First-principles data

compound & symmetry & case & method & result \\
\hline
ordered Hf$_{0.5}$Ti$_{0.5}$Al & P4/mmm & Na$_{Hf}$, substituted fraction x = 1/8 & r2SCAN & lattice constant a 4.110 Å; lattice constant c 4.130 Å; mean distance from the doped site to its 12 nearest neighbours 2.934 Å; change in volume per atom 0.437 % \\
ZnSnSi$_2$O$_7$ & C2/c & - & evGW@r²SCAN & calculated widest gap near the Fermi level 6.329 eV; calculated gap between filled and empty levels 6.329 eV \\
ceria (CeO2) & Fm-3m & W substituting for Ce, 1 in 16 & r2SCAN & substitution energy 6.5 eV \\
ordered Cd$_{0.5}$Zn$_{0.5}$Te (010) surface & Pmc2$_1$ & 7.7 Å thin film & SOGGA & calculated smallest direct gap 1.671 eV \\